Computed values

compound  symmetry  case  theory  nFET on-current Ion [μA/μm]
In2TeO6 (indium tellurate)  P4_2/mnm, #136  carriers: electrons, level: amset-hse06, length: 40, thickness: 5, oxide: 1.5, gates: 1, supply: 1, off: -10  DEVSIM, from AMSET on HSE06's bands  788